DFT results

| Crystal | Symmetry | Case | Theory | Remark | Result | lab value |
|---|---|---|---|---|---|---|
| SrTi2B2O7 | R32, rhombohedral | - | SevenNet-0 (machine-learned potential) | - | mean atomic volume 16.2 Å³ per atom | - |
| Nb | - | (001)-oriented film, ~12 Å thick, outermost Nb replaced by Mo | DFT-LDA | doubtful | work function Φ 4.15 eV | - |
| alpha-cristobalite SiO2 | P43212 | (100) surface, 10.1 Å film | BKS (force field) | - | E_surf 2.83 J m-2 | SiO2 (amorphous): mean surface energy 0.259 J/m² (296 K, surface in air, HF solution calorimetry) |
| Pb2Bi2Te5 | Cm, monoclinic | - | PET-OMAD-S (machine-learned potential) | - | enthalpy of formation -0.23 eV atom⁻¹ | Pb2Bi2Te5 (P-3m1): formation enthalpy -225 kJ/mol |